DFT results

r²SCAN+rVV10 predicts that Ti_3/TaC(100) (clean surface) (minimum-energy configuration found, non-reacted with the surface) (remark: this method missed its lab check) has an energy gain per atom on clustering of isolated adatoms (positive if clustering is favourable) of 0.60 eV, a dissociation energy for loss of one atom as an isolated adatom of 0.92 eV, a formation energy per atom relative to the bulk metal of 0.71 eV and an average binding energy per atom of the supported cluster, free-atom reference (positive = bound) of 4.16 eV.

DFT (PBEsol) gives a 3-atom Rh cluster on Si(100)-(2×1), with one NH2 and one H on each dimer, and every NH2 on the same side of the row (lowest form found, including any reaction with the surface) (remark: the same calculation in r2SCAN+rVV10 missed its lab check; may include a change of the surface itself; an atom lies within the surface; it reacts with the surface, and a lower structure may well be missing) an energy gain per atom on clustering of isolated adatoms (positive if clustering is favourable) of 0.59 eV, a formation energy per atom relative to the bulk metal of 0.08 eV and an average binding energy per atom of the supported cluster, free-atom reference (positive = bound) of 6.60 eV.

RPBE predicts that a 3-atom Mo cluster on TiN(111), with a full layer of O in the places of the next N, and H on one O in three (lowest form found, unreacted with the surface) (remark: the same calculation in r2SCAN+rVV10 missed its lab check; rests on an intact structure that is metastable against reacting with the surface; an idealized termination; the flat form isn't level) has an energy gain per atom on clustering of isolated adatoms (positive if clustering is favourable) of 1.35 eV, a dissociation energy for loss of one atom as an isolated adatom of 1.95 eV, a formation energy per atom relative to the bulk metal of 3.15 eV and an average binding energy per atom of the supported cluster, free-atom reference (positive = bound) of 2.50 eV.

r²SCAN+rVV10 predicts that a 2-atom Mo cluster on bare monoclinic HfO2(-111) (lowest form found, unreacted with the surface) (remark: this method missed its lab check; rests on an intact structure that is metastable against reacting with the surface) has an energy gain per atom on clustering of isolated adatoms (positive if clustering is favourable) of 1.49 eV and a dissociation energy for loss of one atom as an isolated adatom of 2.98 eV.

DFT (PBEsol) predicts that the In cluster of 3 atoms on the hydroxylated α-Al₂O₃(0001) surface, with 15.3 bridging OH per nm² (minimum-energy configuration found, non-reacted with the surface) (remark: the same calculation in r2SCAN+rVV10 missed its lab check) has an energy gain per atom on clustering of isolated adatoms (positive if clustering is favourable) of 0.59 eV, a dissociation energy for loss of one atom as an isolated adatom of 1.07 eV and an average binding energy per atom of the supported cluster, free-atom reference (positive = bound) of 1.46 eV.

r²SCAN+rVV10 predicts that Ti_2/InP(110) (clean surface) (best structure found, including reacted configurations) (remark: this method missed its lab check; an atom lies within the surface; it reacts with the surface, and a lower structure may well be missing) has an energy gain per atom on clustering of isolated adatoms (positive if clustering is favourable) of 0.08 eV, a formation energy per atom relative to the bulk metal of 0.48 eV and an average binding energy per atom of the supported cluster, free-atom reference (positive = bound) of 4.40 eV.

r²SCAN+rVV10 predicts that a 2-atom iridium cluster on oxygen-covered W(110) (1/2 monolayer, three-fold hollows, 2×1) (best structure found, including reacted configurations) (remark: this method missed its lab check; it reacts with the surface, and a lower structure may well be missing) has an energy gain per atom on clustering of isolated adatoms (positive if clustering is favourable) of 0.02 eV, a formation energy per atom relative to the bulk metal of 1.34 eV and an average binding energy per atom of the supported cluster, free-atom reference (positive = bound) of 6.23 eV.

r²SCAN+rVV10 gives Sn_4 cluster on α-cristobalite SiO₂(101) with 4.9 single silanols per nm² (minimum-energy configuration found, non-reacted with the surface) (remark: this method missed its lab check) an energy gain per atom on clustering of isolated adatoms (positive if clustering is favourable) of 1.72 eV, an average binding energy per atom of the supported cluster, free-atom reference (positive = bound) of 2.49 eV and a splitting energy into 2-atom + 2-atom adsorbed clusters of 3.59 eV.

r²SCAN+rVV10 predicts that Al_5 on Ru(0001)-(2×2)-O (0.25 ML, hcp sites) (minimum-energy configuration found, non-reacted with the surface) (remark: this method missed its lab check; a larger cell may hold a lower, longer shape; rests on an intact structure that is metastable against reacting with the surface; the slab's magnetism may be an artefact) has an energy gain per atom on clustering of isolated adatoms (positive if clustering is favourable) of 0.16 eV, a dissociation energy for loss of one atom as an isolated adatom of 0.20 eV, a formation energy per atom relative to the bulk metal of -0.52 eV, an average binding energy per atom of the supported cluster, free-atom reference (positive = bound) of 4.26 eV and a splitting energy into 3-atom + 2-atom adsorbed clusters of 0.49 eV.

RPBE gives a 2-atom Bi cluster on bare cubic TaN(100), distorted (lowest form found, unreacted with the surface) (remark: the same calculation in r2SCAN+rVV10 missed its lab check; a soft, vacancy-free slab, unlike the real crystal) an energy gain per atom on clustering of isolated adatoms (positive if clustering is favourable) of 0.32 eV, a dissociation energy for loss of one atom as an isolated adatom of 0.65 eV and an average binding energy per atom of the supported cluster, free-atom reference (positive = bound) of 2.39 eV.

DFT (PBEsol) gives In_6 on one layer of hexagonal BN (h-BN) (minimum-energy configuration found, non-reacted with the surface) (remark: the same calculation in r2SCAN+rVV10 missed its lab check) an energy gain per atom on clustering of isolated adatoms (positive if clustering is favourable) of 1.54 eV, a dissociation energy for loss of one atom as an isolated adatom of 2.52 eV, an average binding energy per atom of the supported cluster, free-atom reference (positive = bound) of 1.76 eV, a splitting energy into 4-atom + 2-atom adsorbed clusters of 2.96 eV and a splitting energy into 3-atom + 3-atom adsorbed clusters of 3.54 eV.

r²SCAN+rVV10 gives a cluster of 3 Sb atoms on a WS₂ monolayer (minimum-energy configuration found, non-reacted with the surface) (remark: this method missed its lab check; a much lower form may have been missed) an energy gain per atom on clustering of isolated adatoms (positive if clustering is favourable) of 1.69 eV, a dissociation energy for loss of one atom as an isolated adatom of 2.38 eV and an average binding energy per atom of the supported cluster, free-atom reference (positive = bound) of 1.92 eV.

rev-vdW-DF2 gives a 6-atom Ag cluster on monolayer WSe2 (lowest form found, unreacted with the surface) (remark: the same calculation in r2SCAN+rVV10 missed its lab check) an energy gain per atom on clustering of isolated adatoms (positive if clustering is favourable) of 1.12 eV, a dissociation energy for loss of one atom as an isolated adatom of 1.91 eV, a formation energy per atom relative to the bulk metal of 1.06 eV, an average binding energy per atom of the supported cluster, free-atom reference (positive = bound) of 1.70 eV, a splitting energy into 4-atom + 2-atom adsorbed clusters of 1.94 eV and a splitting energy into 3-atom + 3-atom adsorbed clusters of 2.41 eV.

DFT (PBEsol) predicts that Ag_4/ZnO(10-10) (wurtzite, bare surface) (minimum-energy configuration found, non-reacted with the surface) (remark: the same calculation in r2SCAN+rVV10 missed its lab check) has an energy gain per atom on clustering of isolated adatoms (positive if clustering is favourable) of 0.92 eV, a dissociation energy for loss of one atom as an isolated adatom of 1.25 eV, a formation energy per atom relative to the bulk metal of 0.98 eV, an average binding energy per atom of the supported cluster, free-atom reference (positive = bound) of 2.11 eV and a splitting energy into 2-atom + 2-atom adsorbed clusters of 0.40 eV.

DFT (PBEsol) predicts that supported Pd_3 cluster on bare β-phase Mo₂N(001) (minimum-energy configuration found, non-reacted with the surface) (remark: the same calculation in r2SCAN+rVV10 missed its lab check) has an energy gain per atom on clustering of isolated adatoms (positive if clustering is favourable) of -0.19 eV, a formation energy per atom relative to the bulk metal of 0.17 eV and an average binding energy per atom of the supported cluster, free-atom reference (positive = bound) of 4.28 eV.

r²SCAN+rVV10 gives a cluster of 3 Ni atoms on adsorbate-free Ge(100) in the p(2×2) buckled-dimer reconstruction (best structure found, including reacted configurations) (remark: this method missed its lab check; an atom lies within the surface; it reacts with the surface, and a lower structure may well be missing) an energy gain per atom on clustering of isolated adatoms (positive if clustering is favourable) of 0.31 eV, a formation energy per atom relative to the bulk metal of 0.59 eV and an average binding energy per atom of the supported cluster, free-atom reference (positive = bound) of 4.26 eV.